With DFT (r2SCAN), we obtain for CdCu2GeSe3S (space group Cm, No. 8) a r2SCAN λ_ep at a hole doping of 0.1 h⁺/atom of 0.30, a r2SCAN logarithmically averaged phonon energy ħω_log at a doping of 0.1 holes per atom of 11.6 meV, a r2SCAN superconducting transition temperature from anisotropic theory with 0.1 holes per atom of 0.0 K and a r2SCAN-calculated critical temperature for superconductivity at a hole doping level of 0.1 per atom of 0.0 K. With DFT (r2SCAN), we obtain for Ga2Cu2Te3Se (space group C2, No. 5) a r2SCAN λ_ep at a hole doping of 0.1 h⁺/atom of 0.22, a r2SCAN logarithmically averaged phonon energy ħω_log at a doping of 0.1 holes per atom of 10.6 meV, a r2SCAN superconducting transition temperature from anisotropic theory with 0.1 holes per atom of 0.0 K and a r2SCAN-calculated critical temperature for superconductivity at a hole doping level of 0.1 per atom of 0.0 K. With DFT (r2SCAN), we obtain for Ag2ZnSnSeS3 (space group Cm) a r2SCAN λ_ep at a hole doping of 0.1 h⁺/atom of 0.31, a r2SCAN logarithmically averaged phonon energy ħω_log at a doping of 0.1 holes per atom of 9.5 meV, a r2SCAN superconducting transition temperature from anisotropic theory with 0.1 holes per atom of 0.0 K and a r2SCAN-calculated critical temperature for superconductivity at a hole doping level of 0.1 per atom of 0.0 K. With DFT (r2SCAN), we obtain for AlCuGeTe4 (space group I-4, No. 82) a r2SCAN λ_ep at a hole doping of 0.1 h⁺/atom of 0.35, a r2SCAN logarithmically averaged phonon energy ħω_log at a doping of 0.1 holes per atom of 8.6 meV, a r2SCAN superconducting transition temperature from anisotropic theory with 0.1 holes per atom of 0.2 K and a r2SCAN-calculated critical temperature for superconductivity at a hole doping level of 0.1 per atom of 0.1 K. With DFT (r2SCAN), we obtain for ordered Ga0.875Al0.125Sb (space group F-43m, No. 216) a r2SCAN λ_ep at a hole doping of 0.1 h⁺/atom of 0.31, a r2SCAN logarithmically averaged phonon energy ħω_log at a doping of 0.1 holes per atom of 13.2 meV, a r2SCAN superconducting transition temperature from anisotropic theory with 0.1 holes per atom of 0.0 K and a r2SCAN-calculated critical temperature for superconductivity at a hole doping level of 0.1 per atom of 0.0 K. Calculations on Cd4BeS5 (space group I-4) with DFT (r2SCAN) yield a r2SCAN λ_ep at a hole doping of 0.1 h⁺/atom of 0.29, a r2SCAN logarithmically averaged phonon energy ħω_log at a doping of 0.1 holes per atom of 14.1 meV, a r2SCAN superconducting transition temperature from anisotropic theory with 0.1 holes per atom of 0.0 K and a r2SCAN-calculated critical temperature for superconductivity at a hole doping level of 0.1 per atom of 0.0 K.